## SiSe2 (silicon diselenide) (I-42d), (110) surface plane, 8.0 Å slab
PBE+D3 results
E_vac − E_CBM: 4.20 eV

## tetragonal double perovskite GaSr2SbO6, (100) surface plane, 5.5 Å slab
GGA-PBEsol results
E_vac − E_CBM: 3.37 eV